With r²SCAN+rVV10, we obtain for Mg2PoS [I-42d, No. 122] an electron effective mass for density of states calculations of 0.18 mₑ, a conduction-band effective DOS at room temperature of 1.8e+18 cm^-3, a spacing of the two lowest CBs of 0.55 eV, a valence-band hole effective mass of 3.6 mₑ, a DOS effective mass m*_DOS (holes) of 11 mₑ and a N_V (300 K) of 8.9e+20 cm^-3.